Simulation summary

* monoclinic ZrSn3S8 [C2/m, No. 12], neutral S vacancy (V_S) (site 1 of 4), 24-atom cell: PBE+D3(BJ) (remark: doubtful) net spin moment of the cell 0.116 μB, largest spin moment on one atom 0.019 μB
* WSSe [P-3m1], sheet, 3 layers: vdW-DF-cx (remark: doubtful) ionization energy 5.17 eV
* monoclinic Fe2Co3 [C2/m, No. 12], (0 0 1) face, 7.9 Å film: PBEsol density of states within about 0.2 eV of the Fermi level 1.088 states/eV per atom, spin polarisation near the Fermi level -61.11 %, largest spin moment on one atom 2.701 μB
* Pd2BC2 [I4/mmm], (110) surface, 8.2 Å film: PET-OMat-S (machine-learned potential) surface energy 0.81 J/m2
* hexagonal NiFe [P-6m2, No. 187], (11-20) face, 8.6 Å film: PBE (remark: doubtful: it includes the strain energy of another functional's geometry) surface energy 2.44 J/m2
* orthorhombic Y3NbO7 [Cmcm, No. 63]: PBEsol hole mass (harmonic mean over directions) 1.786 m_e
* monoclinic MoReS4 [Pm, No. 6], isolated sheet, 1 layer: MACE-MPA-0 (machine-learned potential) (remark: doubtful: it includes the strain energy of another functional's geometry) formation energy -0.62 eV/atom
* InGa2AlSb4 [Ima2]: PET-MAD-S 1.6 (machine-learned potential) longitudinal speed of sound in a polycrystal 3.903 km/s, transverse speed of sound in a polycrystal 2.176 km/s, elastic Debye temperature 230.8 K
* hexagonal WZrS2Te2 [P-6m2, No. 187], Sb on the Te site (Sb_Te), 1 in 8: SevenNet-0 (machine-learned potential) (remark: doubtful: it includes the strain energy of another functional's geometry) substitution energy 0.54 eV
* Ta2W2CN3 [Imm2]: PET-OMat-S (machine-learned potential) volume 10.7 Å³/atom
* tetragonal YMnSi [P4/nmm, No. 129], (1 0 0) face, 9.7 Å film: PBEsol net magnetic moment 0.64 μB/atom
* cubic ordered Al0.75Ga0.25P [P-43m, No. 215]: PBE (remark: doubtful) mean electron effective mass 0.42 m_e
* tetragonal LaSi2TaO8 [I-4m2, No. 119], (1 0 0) face, 3.5 Å film: PBE surface energy 0.76 J/m2
* Cr2I5Cl, sheet: revPBE largest spin moment on one atom 3.377 μB
* hexagonal NaSnN [P63mc, No. 186], Sb on the Sn site (Sb_Sn), 25% Sb: r2SCAN lattice constant a 3.320 Å, lattice constant c 10.90 Å, mean distance from the doped site to its 3 nearest neighbours 2.253 Å, change in volume per atom -0.454 %
* hexagonal indium monotelluride (InTe) [P63/mmc, No. 194], Pb on the In site (Pb_In), under -1.2% of biaxial strain in the (0001) plane, 1 in 16: PBE0 (remark: doubtful) net spin moment of the cell 0.495 μB, largest spin moment on one atom 0.083 μB